Calculated properties

* one scandium atom on an unsupported 1H-phase WSe2 monolayer with one selenium vacancy on the upper side: RPBE on r²SCAN+rVV10 geometries (remark: the same calculation in r2SCAN+rVV10 missed its lab check) E_sheet + E_free atom − E_sheet+atom at the most stable site 3.97 eV, energy of the transition state for crossing the sheet, with the free atom as zero 0.49 eV, energy at the global minimum site vs. adatom on the pristine sheet -3.07 eV, relative energy of the pass-through transition state (zero: adatom on pristine sheet) 1.40 eV
* rhombohedral yttrium oxyfluoride, interstitial N atom (N_i): G0W0@r²SCAN + r²SCAN relaxation energies (remark: a lower state may be missing; an unsure finite-size correction; the carriers may be the host's own; a charge may not be stable; the host's gap may be too narrow; not converged with the cell's size; not checked against measurements) trap level Et − Ev (3+/2+) 1.07 eV
* vapor-phase elimination of atomic F from AsOF to give AsO: ωB97M-V//ωB97X-D3(BJ) (remark: not checked against measurements) bond dissociation energy (BDE) at 0 K 4.84 eV
* the aqueous cleavage of the Si-N bond of Si(OH)3-NHSi(CH3)3 (a cluster model of SiCN) by OH⁻, 3 further explicit waters, etchant at 1 mol/L, associative path: ωB97M-V/SMD//B3LYP-D4 (remark: this method missed its lab check) electronic energy of the product complex relative to the isolated reactants -115.3 kJ mol⁻¹
* zinc-blende aluminum phosphide, Mg atom occupying an Al lattice site (MgAl), charge -1, no free-carrier scattering, 1e20 defects/cm³: HSE06 (partly with r²SCAN force constants) + T-matrix and Boltzmann transport (remark: the same calculation in r2SCAN missed its lab check on dopants that give free carriers; the defect's scattering is probably a little low) κ_lat(200 K) 116 W/mK, κ_lat(400 K) 55.7 W/mK, κ_lat(600 K) 36.8 W/mK
* polar orthorhombic (Pca21) HfO2 with Gd on 6.25% of the cation sites, Si on 3.12% of the cation sites and compensating vacancies on 1.56% of the O sites, stress-free, one quasi-random Hf29Gd2SiO63 cell, single domain, axis 1 the long one and 3 along the polarization as counted from fluorite: HSE06 (remark: not checked against measurements) C11 328 GPa, C22 378 GPa, C33 390 GPa, C23 125 GPa, C13 105 GPa, C12 124 GPa
* acid dissociation [Mn(OH)2(H2O)4]⁺ ⇌ [Mn(OH)3(H2O)3] + H⁺ in water: ωB97M-V/SMD//B3LYP-D4 with no outer waters and a literature proton hydration energy (remark: this method missed its lab check; the method's mean absolute error on like measurements is 4.1 log units) acid ionization constant (pK_a) at 25 °C 2.8, standard Gibbs energy of reaction (ΔrG°) at 25 °C 16.1 kJ mol⁻¹
* reaction of HBr with Ga(OH)2(H2O)–SbH2 (model compound for GaSb) that cleaves the Ga–Sb linkage in aqueous solution, 3 further explicit waters, etchant at 1 mol/L, its parts already together, direct path with no adduct: r²SCAN-D4/SMD//B3LYP-D4 (remark: this method missed its lab check; a lower path may exist; the metal has fewer neighbors than in many solids, so may react far more easily than its film; the metal may hold too few waters; ωB97M-V's barriers on metals are below measured ones) Gibbs energy of activation at 25 °C taken as the largest increase from the reactants or any preceding minimum 75.5 kJ mol⁻¹, log10 k (Eyring, per bond, k in s⁻¹, 25 °C, 1 M preassociated etchant) -0.4
* gas-phase reaction BMe2(NHtBu) → BMe2(NH2) + Me2C=CH2: transition-state theory on ωB97M(2)//PBE0-D3(BJ) (remark: not checked against measurements) log10 of the high-pressure-limit rate constant in s⁻¹ at 200 °C -23.8, log10 of the high-pressure-limit rate constant in s⁻¹ at 300 °C -17.2, log10 of the high-pressure-limit rate constant in s⁻¹ at 400 °C -12.6
* cubic diamond (carbon), substitutional Ni atom (NiC), charge -1, 3 unpaired electrons, no free-carrier scattering, 1e20 defects/cm³: r²SCAN + T-matrix and Boltzmann transport (remark: this method missed its lab check on dopants that give free carriers; leaves out scattering by the defect's spin or reorientation) reduction in lattice thermal conductivity at room temperature 74 %, extra thermal resistivity at room temperature 1.2 m K/kW
* gaseous CoF(CO)3, name: tricarbonylfluorocobalt: PBE0-D3(BJ)//ωB97X-D3(BJ) (remark: a ground state's spin is unsure) S–T gap E_singlet − E_triplet (without ZPVE) 0.50 eV
* non-crystalline In–Ga–Zn oxide with [In]:[Ga]:[Zn] = 10:1:1, O vacancy (charge +1; the missing O was bonded to 3 In; nearest metals In at 1.7 Å, In at 2.2 Å, In at 2.3 Å, In at 3.2 Å and In at 3.6 Å): r2SCAN (remark: not checked against measurements; a learned potential made the glass; this form is never the stable one in HSE06) RMS field spread σB of the whole In, Ga and H EPR hyperfine pattern about its center of gravity 350.9 mT, square root of the second central moment of the full EPR spectrum due to In, Ga and H hyperfine interactions without the nucleus contributing most 24.1 mT, spin participation ratio (as a fraction of a cell of about 180 atoms) 0.042